{"compound": "oxidation of Si(GeH3)2(OH)-GeH3 (cluster model of SiGe) at the Si-Ge bond by CH₃CO₃H in the presence of HF in water", "system": "microsolvated by 3 additional waters, 1 M etchant with its components preassociated, oxidation via a stepwise route", "method": "PBE0-D3(BJ)/SMD//B3LYP-D4", "remark": "this method missed its lab check; ωB97M-V's barriers for Ge and SiGe are far above those from measured etch rates", "Gibbs free energy barrier at 25 °C (largest rise from the reactants or any preceding minimum) [kJ mol⁻¹]": 75.4, "log10 of the Eyring rate constant per bond (s⁻¹) at 25 °C and 1 M preassociated etchant": -0.4}
{"compound": "the aqueous cleavage of the Si-O bond of Si(OH)2F-OSi(OH)3 (a cluster model of SiO2) by acid hydrolysis with H3O⁺", "system": "2 further explicit waters, etchant at 1 mol/L, an alternative to the lowest path found, associative path", "method": "ωB97M-V/C-PCM//B3LYP-D4", "remark": "this method missed its lab check; probably too high, as the hydronium must stay beside the bond", "Gibbs free energy barrier at 25 °C (largest rise from the reactants or any preceding minimum) [kJ mol⁻¹]": 84.0}
{"compound": "attack of aqueous F⁻, accompanied by NH4⁺, on SiGe (modeled by the Si(GeH3)3-GeH3 cluster) with rupture of the Si–Ge bond", "system": "3 extra explicit H2O, [preassociated etchant] = 1 M, associative mechanism", "method": "ωB97M-V/C-PCM//B3LYP-D4", "remark": "this method missed its lab check; ωB97M-V's barriers for Ge and SiGe are far above those from measured etch rates", "Gibbs free energy barrier at 25 °C (largest rise from the reactants or any preceding minimum) [kJ mol⁻¹]": 116.0, "log10 of the Eyring rate constant per bond (s⁻¹) at 25 °C and 1 M preassociated etchant": -7.5}
{"compound": "the aqueous cleavage of the Si-Si bond of Si(OH)3-Si(OH)3 (a cluster model of silicon) by OH⁻", "system": "3 further explicit waters, etchant at 1 mol/L, associative path", "method": "ωB97M-V/C-PCM//B3LYP-D4", "remark": "this method missed its lab check; B3LYP-D4 and ωB97M-V disagree, so the saddle may be misplaced", "Gibbs free energy barrier at 25 °C (largest rise from the reactants or any preceding minimum) [kJ mol⁻¹]": 45.4, "log10 of the pseudo-first-order Eyring rate constant per bond in s⁻¹ at 25 °C and 1 mol/L etchant": 4.8}